{"formula": "CrRuIr6", "sg": "P4/mmm", "xc": "r²SCAN", "quadrupole coupling size (Ru) [MHz]": 19.1, "highest NQR line (Ru) [MHz]": 5.73}
{"formula": "LiTlHgTe2", "sg": "C2/m", "xc": "r2SCAN+rVV10", "hole mass (along b) [m_e]": 0.25, "hole mass (at 11° from c) [m_e]": 0.76, "hole mass (at 11° from the normal to the bc plane) [m_e]": 2.2}
{"formula": "Hg2NiF8", "sg": "C2/m", "xc": "r2SCAN+SOC", "r2SCAN gap with the coupling [eV]": 1.12}
{"formula": "Sc2Hf2Zr5", "sg": "C2/m", "xc": "r²SCAN", "elastic constant (C46) [GPa]": -12.8}
{"formula": "TiCoZn2", "sg": "Pmmn", "xc": "r²SCAN", "largest spin moment within a sphere [μB]": 1.27}
{"formula": "La2RhGa5", "sg": "Cmcm", "xc": "r²SCAN", "plasma frequency [eV]": 2.76, "rms Fermi velocity [×10⁵ m/s]": 4.37, "resistivity times mean free path [×10⁻¹⁶ Ω m²]": 30.1, "lowest plasma frequency [eV]": 2.11, "highest plasma frequency [eV]": 3.46, "resistivity times mean free path along best axis [×10⁻¹⁶ Ω m²]": 19.5}
{"formula": "ordered In0.5Al0.5Sb", "sg": "P-4m2", "xc": "r2SCAN+rVV10", "elastic constant (C11) [GPa]": 93.0, "elastic constant (C12) [GPa]": 23.0, "elastic constant (C13) [GPa]": 39.5, "elastic constant (C33) [GPa]": 74.9, "elastic constant (C44) [GPa]": 34.6, "elastic constant (C66) [GPa]": 18.3}
{"formula": "LaRu4Ge6", "sg": "I-42m", "xc": "r²SCAN", "interband ε2 (3 eV)": 22, "interband ε2 (5 eV)": 13}
{"formula": "Ca2AgAl", "sg": "P4/mmm", "xc": "r²SCAN", "absorption of a small sphere in water (400 to 700 nm) [μm²/μm³]": 32, "absorption of a small sphere in water (700 to 1350 nm) [μm²/μm³]": 6.3}
{"formula": "Ti2Nb5", "sg": "I4/mmm", "xc": "r²SCAN", "mean Bader charge (Ti) [e]": 0.55, "mean Bader charge (Nb) [e]": -0.22}
{"formula": "Hf2NiAu3Al2", "sg": "P3m1", "xc": "r²SCAN", "electrons per atom (filled shells, Hf 5d)": 3.1, "band centre from the Fermi level (filled shells, Hf 5d) [eV]": -3.04, "electrons per atom (filled shells, Ni 3d)": 8.9, "band centre from the Fermi level (filled shells, Ni 3d) [eV]": -2.17, "electrons per atom (filled shells, Au 5d)": 9.5, "band centre from the Fermi level (filled shells, Au 5d) [eV]": -6.04}
{"formula": "C16H12Cl2O2", "sg": "P-1", "xc": "r2SCAN+rVV10", "volume [Å³ per atom]": 9.7}